a free-standing (011) film of 8 cation layers cut from polar orthorhombic (Pca21) ZrO2, polar axis c, in-plane lattice relaxed, with areas as cut, bare, faces named by its polarization as cut / r2SCAN+rVV10 (remark: not checked against measurements; the film left that phase as it relaxed, and what it became depends on the search) / mean nearest-neighbor cation–anion distance in cation layer 1 from the polarization's positive face 2.116 Å / mean nearest-neighbor cation–anion distance in cation layer 2 from the polarization's positive face 2.145 Å / mean nearest-neighbor cation–anion distance in cation layer 3 from the polarization's positive face 2.131 Å / mean nearest-neighbor cation–anion distance in cation layer 4 from the polarization's positive face 2.135 Å / mean nearest-neighbor cation–anion distance in cation layer 5 from the polarization's positive face 2.135 Å / mean nearest-neighbor cation–anion distance in cation layer 6 from the polarization's positive face 2.131 Å